DFT results

formula	symmetry	method	result	measured
La3Pt2Ga3	Cmcm	r2SCAN	number of electrons in occupied 5d states per La atom 2.0; barycentre of the filled part of the La 5d band referenced to the Fermi energy -2.30 eV; number of electrons in occupied 4f states per La atom 0.2; barycentre of the filled part of the La 4f band referenced to the Fermi energy -1.74 eV; number of electrons in occupied 5d states per Pt atom 8.9; barycentre of the filled part of the Pt 5d band referenced to the Fermi energy -3.44 eV	-
TlTa(PO4)2	P-3m1	r2SCAN	nearest-neighbour bond length d(P–O) 1.48 angstrom; nearest-neighbour bond length d(Ta–O) 1.95 angstrom; nearest-neighbour bond length d(Tl–O) 3.13 angstrom	-
La8Rh2C	C2/m	r2SCAN	nearest-neighbour bond length d(La–C) 2.64 angstrom; nearest-neighbour bond length d(La–Rh) 2.80 angstrom	-
Ni3Ga	Pm-3m	r²SCAN with spin–orbit coupling	spin part of the magnetisation 0.26 T	Ni3Ga (Pm-3m): saturation moment per atom 0.029 μB (doped with 0.1 at.% Fe; printed per Fe atom, magnetization)
CaZn(TeO3)2	C2/c	r²SCAN+rVV10	mean Bader basin volume V_Bader of Ca 12.5 Å^3; mean Bader basin volume V_Bader of Zn 11.7 Å^3; mean Bader basin volume V_Bader of Te 21.3 Å^3; mean Bader basin volume V_Bader of O 16.9 Å^3	-
YNi2Sn2	I4/mmm	r2SCAN	EFG tensor eigenvalue V_zz for Y -1.13 ×10²¹ V/m²; EFG asymmetry parameter η at the Y site 0.00; EFG tensor eigenvalue V_zz for Ni 0.33 ×10²¹ V/m²; EFG asymmetry parameter η at the Ni site 0.00; Ni NQCC (absolute value) 1.31 MHz; position of the highest-frequency peak in the nickel NQR spectrum 0.655 MHz	-
Ra3Zr2S7	I4/mmm	r²SCAN+rVV10	EFG tensor eigenvalue V_zz for Zr -1.22 ×10²¹ V/m²; EFG asymmetry parameter η at the Zr site 0.00; Zr NQCC (absolute value) 5.19 MHz; position of the highest-frequency peak in the zirconium NQR spectrum 1.56 MHz	-
CmBN2	R-3c	r2SCAN	Cm spin moment magnitude (with SOC) 6.29 μB	-